Simulation summary

a hcp Co(0001) slab (slab thickness = 6.0 Å) was studied in PBEsol (remark: doubtful), where its spin-orbit-induced magnetic anisotropy energy (positive for an easy axis) equals 0.159 meV atom⁻¹ and its areal magnetocrystalline anisotropy energy density of the film (easy axis positive) equals 1.469 mJ/m².